{"formula": "K2Te5", "sg": "C2/m, No. 12", "xc": "PBEsol", "bulk modulus K [GPa]": 21}
{"formula": "Zn2Pu", "sg": "Fd-3m, No. 227", "xc": "PET-OMat-S (machine-learned potential)", "bulk modulus K [GPa]": 57}
{"formula": "PtRh2Zr3", "sg": "P4/mmm, No. 123", "xc": "r2SCAN+SOC", "heat of formation [eV/atom]": -0.85}
{"formula": "B1 zinc monoxide", "case": "+1.5% uniaxial strain along [001]", "xc": "sX-LDA", "calculated minimum direct energy gap [eV]": 3.706, "experiment": "unstrained ZnO (P63mc): band gap 3.35 eV (300 K)"}
{"formula": "Zn2LaSrSi2", "sg": "Pmma, No. 51", "xc": "r2SCAN", "heat of formation [eV/atom]": -0.60}
{"formula": "Au2Ag2Ga", "sg": "Cmcm", "xc": "PBEsol", "DOS near EF (about ±0.2 eV) [states/eV per atom]": 0.264, "total-energy difference E − E_C2/c [meV atom⁻¹]": 36.17}
{"formula": "Al2In3PSb4", "sg": "Cm, No. 8", "xc": "PET-OMat-S+D3(BJ) (machine-learned potential)", "bulk modulus K [GPa]": 50}
{"formula": "Sn3GeS4", "sg": "R3m, No. 160", "xc": "PBEsol", "cell volume per atom [Å^3/atom]": 23.3}
{"formula": "SnLa4AsTe2", "sg": "P2/m, No. 10", "xc": "HSE06", "heat of formation [eV/atom]": -1.65}
{"formula": "Pd6Ta7", "sg": "R-3m, No. 166", "xc": "PBEsol", "heat of formation [eV/atom]": -0.22}
{"formula": "Cu2Ni3Pt", "sg": "P-3m1, No. 164", "xc": "HSEsol", "net spin moment [Bohr magnetons per atom]": 0.48}
{"formula": "NbSi2", "sg": "Cmcm", "xc": "r2SCAN", "D_calc [g/cc]": 5.495, "average nearest-neighbor distance ⟨dNN⟩ [Å]": 2.516, "lattice constant a [Å]": 3.542, "unit-cell edge length b [Å]": 14.26, "length of lattice vector c [Å]": 3.568, "⟨dNN⟩ (Nb site, 10-fold coordination) [Å]": 2.712, "experiment": "NbSi2 (hexagonal, P6222): density 5.5 g/cm³"}
{"formula": "YPd2Pb2", "sg": "I4/mmm", "xc": "HSE06", "DOS near EF (about ±0.2 eV) [states/eV per atom]": 0.409}
{"formula": "C5FeO5", "sg": "C2/c, No. 15", "case": "at 8 GPa", "xc": "mTASK", "electron effective mass [m_0]": 3.20}
{"formula": "Co5RuW2", "sg": "Amm2, No. 38", "case": "+3% uniaxial strain along [010], other dimensions held", "xc": "r2SCAN", "DOS near EF (about ±0.2 eV) [states/eV per atom]": 0.886, "strain energy [meV atom⁻¹]": 16.15, "σ_uniaxial (tensile > 0) [GPa]": 14.03}
{"formula": "Rh2V3", "sg": "C2/c, No. 15", "xc": "r2SCAN", "heat of formation [eV/atom]": -0.25}